DFT results

According to LAK on r²SCAN geometries, an O atom (bonded to 1 In, 1 Ga and 1 Zn; 2.98 Å from the defect) at an O vacancy holding one H (charge -1; as H on metal; the missing O was bonded to 2 In and 2 Zn; nearest metals Zn at 1.5 Å, In at 2.1 Å, In at 2.2 Å, Zn at 2.4 Å and In at 3.4 Å) in amorphous oxide with a metal composition of In:Ga:Zn = 2:1:1 (remark: such values missed their lab check; a learned potential made the glass; it may ionize in a larger cell; metals trap two of the electrons, and in HSE06 such forms are almost never as stable as charge +1) has a NQCC C_Q for ¹⁷O of 4.95 MHz.
At the LAK on r²SCAN geometries level, an O atom (bonded to 1 Ga and 2 Zn; 3.20 Å from the defect) at an O vacancy (charge 0; the missing O was bonded to 2 Ga and 2 Zn; nearest metals Ga at 1.4 Å, Zn at 1.6 Å, Zn at 2.3 Å, Ga at 2.4 Å and Zn at 3.5 Å) in InGaZnO4 in the amorphous phase (remark: such values missed their lab check; a learned potential made the glass) shows a NQCC C_Q for ¹⁷O of 4.94 MHz.
At the LAK on r²SCAN geometries level, an O atom (bonded to 4 Zn; to 5 Zn without the defect; 2.97 Å from the defect) at an O vacancy (charge 0; the missing O was bonded to 4 Zn; nearest metals Zn at 1.5 Å, Zn at 1.7 Å, Zn at 2.0 Å, Zn at 2.1 Å and Zn at 2.8 Å) in amorphous Ga-Zn oxide (Ga:Zn = 1:5) (remark: such values missed their lab check; a learned potential made the glass) shows a NQCC C_Q for ¹⁷O of -2.29 MHz.
According to DFT (r2SCAN), an O atom (bonded to 4 Zn; 2.18 Å from the defect) at an O vacancy (charge 0; the missing O was bonded to 1 In, 1 Ga and 2 Zn; nearest metals Zn at 1.6 Å, In at 1.9 Å, Zn at 2.3 Å, Ga at 2.5 Å and Zn at 3.2 Å) in amorphous In-Ga-Zn oxide (In:Ga:Zn = 1:1:2) (remark: such values missed their lab check; a learned potential made the glass; it may ionize in a larger cell; includes a lasting rearrangement of the glass) has a NQCC C_Q for ¹⁷O of 1.53 MHz and an electric field gradient asymmetry parameter of 0.47.
At the LAK on r²SCAN geometries level, an O atom (bonded to 3 In and 1 Ga; 2.78 Å from the defect) at an O vacancy holding one H (charge +1; as H on metal; the missing O was bonded to 3 In and 1 Zn; nearest metals In at 2.1 Å, In at 2.3 Å, Zn at 2.3 Å, In at 2.4 Å and Zn at 3.2 Å) in amorphous In-Ga-Zn oxide (In:Ga:Zn = 4:2:3) (remark: such values missed their lab check; a learned potential made the glass) shows a NQCC C_Q for ¹⁷O of 1.95 MHz.
At the DFT (r2SCAN) level, an O atom (bonded to 1 Ga and 2 Zn at 1.81 to 1.93 Å) in amorphous oxide with a metal composition of In:Ga:Zn = 2:1:2 (defect-free, quenched sample 2) (remark: such values missed their lab check; a learned potential made the glass) shows a NQCC C_Q for ¹⁷O of 4.60 MHz and an electric field gradient asymmetry parameter of 0.59.
According to DFT (r2SCAN), an O atom (bonded to 2 In and 1 Zn at 1.89 to 2.11 Å) in amorphous oxide with a metal composition of In:Ga:Zn = 5:1:6 (defect-free, quenched sample 1) (remark: such values missed their lab check; a learned potential made the glass) has a NQCC C_Q for ¹⁷O of 4.45 MHz and an electric field gradient asymmetry parameter of 0.61.